Calculated properties

With r2SCAN with HSE06 band edges, we obtain for Mn on Zn's site in wurtzite ZnO [P63mc] (in the growth that favours it most, with chemical potentials relative to the elements of -0.78 eV for Mn and -0.1 eV for Zn) (remark: an unsure finite-size correction; not checked against measurements) an energy of formation for net charge +3 with the electron chemical potential at the VBM of -2.13 eV.
With r2SCAN with HSE06 band edges, we obtain for Na on Ge's site in rutile GeO2 [P42/mnm] (in the growth that favours it most, with chemical potentials relative to the elements of -2.81 eV for Na and -3.25 eV for Ge) (remark: an unsure finite-size correction; not checked against measurements) an energy of formation for net charge -3 with the electron chemical potential at the VBM of 11.58 eV.
Calculations on the point defect W(i) in monoclinic As2Se3 [C2/m] (best-case growth conditions for incorporation, μ_W = -1.43 eV with the elemental standard state as zero) with r2SCAN+rVV10 with HSE06 band edges (remark: a lower state may be missing; not checked against measurements) yield an energy of formation for net charge +6 with the electron chemical potential at the VBM of 1.06 eV, an energy of formation for net charge +4 with the electron chemical potential at the VBM of 1.03 eV, an energy of formation for net charge +3 with the electron chemical potential at the VBM of 2.02 eV, an energy of formation for net charge +2 with the electron chemical potential at the VBM of 2.05 eV, an energy of formation for net charge +1 with the electron chemical potential at the VBM of 2.63 eV and an energy of formation for net charge 0 with the electron chemical potential at the VBM of 3.22 eV.
With r2SCAN with HSE06 band edges + a hydrogenic model with r2SCAN's band mass, we obtain for interstitial Na in rutile SnO2 [P42/mnm] (in the growth that favours it most, with chemical potentials relative to the elements of -1.57 eV for Na) (remark: a lower state may be missing; not checked against measurements) an energy of formation for net charge 0 with the electron chemical potential at the VBM of 2.15 eV.
Calculations on the point defect Bi(Si) in low quartz (SiO2) (optimal growth conditions for doping, Bi at -1.9 eV and Si at -6.86 eV on a chemical-potential scale where the pure elements are 0) with r2SCAN with HSE06 band edges (remark: not converged with the cell's size; an unsure finite-size correction; not checked against measurements) yield an energy of formation for net charge -3 with the electron chemical potential at the VBM of 21.91 eV.
With HSE06 hybrid DFT, we obtain for the point defect Ti(Be) in bromellite (BeO) (Δμi = 0 for all elements, relative to the elemental phases) (remark: a hybrid suits this metal reservoir poorly; not checked against measurements) an energy of formation for net charge -4 with the electron chemical potential at the VBM of 39.03 eV.
With r2SCAN with HSE06 band edges, we obtain for Ir on C's site in 3C-SiC [F-43m] (in the growth that favours it most, with chemical potentials relative to the elements of -0.87 eV for Ir and 0 eV for C) (remark: not converged with the cell's size; not checked against measurements) an energy of formation for net charge +1 with the electron chemical potential at the VBM of 3.02 eV, an energy of formation for net charge -1 with the electron chemical potential at the VBM of 7.94 eV and a midgap formation energy of 4.13 eV.
With r2SCAN with HSE06 band edges, we obtain for the point defect H(Ge) in tetragonal GeSi3 [P-4m2] (ordered alloy, under the most favorable growth conditions for the defect, Δμ_H = -0.71 eV and Δμ_Ge = 0 eV relative to the elemental phases) (remark: not checked against measurements) an energy of formation for net charge 0 with the electron chemical potential at the VBM of 3.92 eV, an energy of formation for net charge -1 with the electron chemical potential at the VBM of 4.66 eV and a midgap formation energy of 3.92 eV.